optB88-vdW//r2SCAN+rVV10 predicts that MoF6 adsorbed on Co(0001), with a full layer of H in fcc hollows (0.84 nm² cell) (remark: not checked against measurements; crowded by its periodic images; the adsorbed molecule is an ion) has a molecular adsorption energy (negative if bound) of -0.63 eV.

transition-state theory on HSE06-D3(BJ)//r2SCAN+rVV10 predicts that tris(dimethylamino)silane adsorbed on a full inhibitor layer of (dimethylamino)trimethylsilane (bound by SiMe3(NMe2) + H* → SiC3H9* + C2H7N; 0.7 per nm²) on methylated amorphous SiO2 (a model of SiOCH), with 2.8 Si-CH3 and 1.4 OH per nm² (1.45 nm² cell) (remark: not checked against measurements; one patch of a glass that a learned potential made; the slab may have a lower form; with estimated vibrations) has an Arrhenius activation energy Ea,des for desorption of the intact molecule, T = 250 °C of 0.73 eV, a log10 of the molecular desorption rate constant in s⁻¹ at 150 °C of 9.6, a log10 of the molecular desorption rate constant in s⁻¹ at 250 °C of 11.3 and a log10 of the molecular desorption rate constant in s⁻¹ at 350 °C of 12.4.